r2SCAN+rVV10 predicts that an O atom (in O3; bonded to 2 O) of reacted O3 (turned into CH3O3 (with CH3 from the slab, on Si)) on amorphous SiO₂ bearing 2.1 trimethylsiloxy (OSiMe3) groups and 2.1 OH per nm² (coverage 0.69 per nm²) (remark: one small patch, and a learned potential made the glass; the surface is metastable, as it has a lower form; other products may be lower) has a shortest bond length O-O of 1.42 Å, a longest bond length O-O of 1.47 Å and a height above the adsorbate-free surface's top heavy atom of 0.6 Å.